At the PET-OMat-S+D3(BJ) (machine-learned potential) level, rutile TiO2 ((001) plane strained biaxially by -3%) shows a total energy per atom referenced to zero strain of 21.80 meV atom⁻¹ and a ⟨σ∥⟩ (tension positive) of -11.62 GPa.
At the r2SCAN meta-GGA level, ordered Zr0.5Ti0.5V2Si6 (space group P2) (sheared by +0.75% between the [100] and [010] axes) shows a near-Fermi-level density of states (DOS, window half-width ≈ 0.4 eV) of 0.335 states/eV per atom, a total energy per atom referenced to zero strain of 0.292 meV atom⁻¹ and a shear stress τ of 0.936 GPa.